When a neutral zinc-on-cadmium antisite defect (Zn_Cd) in ZnCdC2O6 (space group R-3) (pure-element reservoirs, 40-atom supercell) is calculated with PBE, the formation energy is -0.03 eV.
We ran PBE+D3 on the (0001) surface of hcp Cu (space group P63/mmc) (8.3 Å film) and found that its work function is 4.43 eV. Experiment gives Cu (Fm-3m) a work function of 4.7 eV (approximate value, photoelectric).
We ran RPBE on a neutral missing phosphorus atom (v_P) in NbP (space group I4_1md) (supercell size: 36 atoms, chemical potential limit: Nb-rich) (remark: doubtful: it includes the strain energy of another functional's geometry) and found that its formation energy is 1.82 eV.
When Cd2SSe(110) (space group P4/mmm) (10.9 Å thin film) is calculated with LDA, the work function is 5.38 eV.
We ran PBE on silver on a lattice site (Ag_In) in bcc In (site fraction 1/32) (remark: doubtful: it includes the strain energy of another functional's geometry) and found that its substitution energy is 0.06 eV.
When PbFCl-type LaOCl(100) (4.1 Å thin film) is calculated with PBE, the electron affinity is 2.29 eV.
When rock-salt HfC(001) (space group Fm-3m) (11.6 Å thin film) is calculated with rVV10, the theoretical band gap is 0.00 eV.
When MgCdIn4O8 (space group F-43m) is calculated with PBE, the mean electron effective mass is 0.18 m_e.
We ran AM05 on Si substituting for B (site 1 of 3) in B3Al4NAs6 (space group Cm) (1 in 9) (remark: doubtful: it includes the strain energy of another functional's geometry) and found that its substitution energy is 0.28 eV.
When Hf2Pd (space group I4/mmm) is calculated with r2SCAN, the density of states within about 0.4 eV of the Fermi level is 0.625 states/eV per atom.
When a two-dimensional crystal of Pt2STe (space group R3m) (1 layer thick) is calculated with PBE+D3(BJ), the formation energy is -0.10 eV/atom.
When NbMnP(010) (space group Pnma) (3.6 Å thin film) is calculated with SevenNet-0 (machine-learned potential), the surface energy is 2.18 J/m2.
We ran HSE06 on AlSb(110) (13.2 Å thin film) and found that its theoretical smallest direct gap is 1.900 eV. As measured, bulk AlSb (F-43m) has a smallest direct gap of 2.22 eV (300 K, optical).
When BAlSb2(11-20) (space group R3m) (4.0 Å thin film) is calculated with r2SCAN, the ionization energy is 5.38 eV.
When TiVCo2Si2(100) (space group Pmn2_1) (3.6 Å thin film) is calculated with LDA, the density of states within about 0.2 eV of the Fermi level is 1.130 states/eV per atom.
We ran PBE on a neutral missing lithium atom (v_Li) in Li2TaSbO6 (space group R-3) (40 atoms per supercell) (remark: doubtful: the cells may differ in a second way, such as a distortion that only some of them made, so their differences needn't come from the stated change) and found that its mean outward shift of the defect site's first shell of neighbours is 0.108 Å and its largest shift of a host atom is 0.701 Å.